DFT results

r²SCAN+rVV10 predicts that one Sb atom on suspended single-layer 1T-PtS2 with a closest-spaced pair of V_S, one per face (remark: not checked against measurements; the empty opening is metastable; leaving the opening costs more) has an E_b for penetration through the sheet, from the landing site of 1.74 eV.
HSE06+rVV10 on r²SCAN+rVV10 geometries gives a single Li adatom on freestanding 1H-MoS2 monolayer with a vertical O_S + O_S substitutional pair (remark: not checked against measurements; assumes that the spin changes freely) an E_b for penetration through the sheet, from the landing site of 5.12 eV.
RPBE on r²SCAN+rVV10 geometries predicts that single Mn atom on Se-deficient freestanding monolayer InSe, one Se atom removed from the top surface (remark: not checked against measurements; a trap on the path costs more to leave; from below, a trap on the path costs more to leave; leaving the opening costs more) has an E_a for penetration of the sheet from above, from the landing site of 0.71 eV and a through-sheet diffusion barrier from below, starting at the landing site of 0.13 eV.
r²SCAN+rVV10 gives one Ni atom on defect-free freestanding single-layer 1T-TiS2 (remark: not checked against measurements) an E_b for penetration through the sheet, from the landing site of 2.14 eV.
RPBE on r²SCAN+rVV10 geometries predicts that Au adatom (single atom) on defect-free freestanding graphene (remark: not checked against measurements) has an E_b for penetration through the sheet, from the landing site of 9.91 eV.
r²SCAN+rVV10 gives one Cr atom on free-standing monolayer 1H-MoTe2 with O in place of one Te of the upper face (remark: not checked against measurements; a trap on the path costs more to leave; assumes that the spin changes freely) an E_a for penetration of the sheet from above, from the landing site of 1.35 eV and a through-sheet diffusion barrier from below, starting at the landing site of 0.89 eV.
r²SCAN+rVV10 gives one Au atom on free-standing pristine monolayer 1H-WSe2 (remark: not checked against measurements) an E_b for penetration through the sheet, from the landing site of 4.33 eV.
HSE06+rVV10 on r²SCAN+rVV10 geometries predicts that single Ca atom on S-deficient freestanding monolayer 1H-MoS2, two neighbouring S atoms removed from the top surface (remark: not checked against measurements) has an E_a for penetration of the sheet from above, from the landing site of 6.08 eV and a through-sheet diffusion barrier from below, starting at the landing site of 5.35 eV.
rev-vdW-DF2 on r²SCAN+rVV10 geometries predicts that one Nb atom on defect-free freestanding single-layer 1T-ZrS2 (remark: not checked against measurements) has an E_b for penetration through the sheet, from the landing site of 2.22 eV.
r²SCAN+rVV10 predicts that one Na atom on free-standing monolayer 1H-WSe2 with one W vacancy (remark: not checked against measurements; a trap on the path costs more to leave; from below, a trap on the path costs more to leave; leaving the opening costs more) has an E_a for penetration of the sheet from above, from the landing site of 1.04 eV and a through-sheet diffusion barrier from below, starting at the landing site of 1.04 eV.
rev-vdW-DF2 on r²SCAN+rVV10 geometries gives single Sb atom on Se-deficient freestanding monolayer GaSe, one Se atom removed from the top surface (remark: not checked against measurements; may not be converged) an E_a for penetration of the sheet from above, from the landing site of 3.25 eV and a through-sheet diffusion barrier from below, starting at the landing site of 0.51 eV.
rev-vdW-DF2 on r²SCAN+rVV10 geometries gives one Ir atom on free-standing graphene with a four-atom hole (one C and its three neighbours) whose 6 rim atoms each carry one H (remark: not checked against measurements; a trap on the path costs more to leave; leaving the opening costs more) an E_b for penetration through the sheet, from the landing site of 1.27 eV.
RPBE on r²SCAN+rVV10 geometries predicts that one W atom on a suspended graphene membrane with two adjacent carbon atoms missing (remark: not checked against measurements; assumes that the spin changes freely; leaving the opening costs more) has an E_b for penetration through the sheet, from the landing site of 1.73 eV.
r²SCAN+rVV10 gives one Pt adatom on free-standing graphene with a V2(H)4 divacancy, i.e. one H bonded to each of the 4 rim atoms (remark: not checked against measurements; a trap on the path costs more to leave; the highest hop lies on one face, not in the crossing) an E_b for penetration through the sheet, from the landing site of 0.96 eV.
rev-vdW-DF2 on r²SCAN+rVV10 geometries gives single Pt adatom on a free-standing h-BN monolayer containing a single B vacancy (remark: not checked against measurements; leaving the opening costs more) an E_b for penetration through the sheet, from the landing site of 1.35 eV.
r²SCAN+rVV10 predicts that single V atom on freestanding 1H-WSe2 monolayer with an Se divacancy formed by removing the top and bottom Se atoms of one column (remark: not checked against measurements) has an E_b for penetration through the sheet, from the landing site of 1.98 eV.